Computed values

- LaInS2 in R-3m, No. 166: HSE mean atomic volume 29.1 A^3/atom